crystal, system, theory, remark, harmonic vibrational wavenumber [cm-1], "harmonic vibrational frequency (64-site supercell, single k-point) [cm-1]", harmonic frequency with ¹³C substituted for ¹²C at the defect C atom [cm-1]
c-Si, "pair made of interstitial chromium and a substitutional carbon atom, charge 0, Cs symmetry, local vibrational mode: the 2nd highest of 2 found about its light atoms", r2SCAN, further local modes may be missing, 641, 628, 622